Simulation summary

Task: estimate the HSE06 result for Nb3Si2 [P4/mbm] (biaxial ε_∥ = +1.6%, (100) plane).
Answer: density of states within about 0.2 eV of the Fermi energy 0.447 states/eV per atom

Q: What does r²SCAN give for Ag5Si [C2/m]?
A: The density of states within about 0.2 eV of the Fermi energy is 0.237 states/eV per atom.

Task: estimate the LDA result for Mn4FePtNi4 [P4/m].
Answer: density of states within about 0.2 eV of the Fermi energy 1.028 states/eV per atom, spin polarization near the Fermi level -33.42 %, largest on-site spin moment 3.191 Bohr magnetons, magnetocrystalline anisotropy energy (MAE, easy axis positive) -0.267 meV atom⁻¹, magnetocrystalline anisotropy energy density (positive for an easy axis) -3.687 MJ/m³ and orbital moment of the most magnetic element 0.019 Bohr magnetons

Q: What does LDA give for perovskite SrVO3 (strained +2.25% in shear between [110] and [001])?
A: The density of states within about 0.2 eV of the Fermi energy is 0.304 states/eV per atom.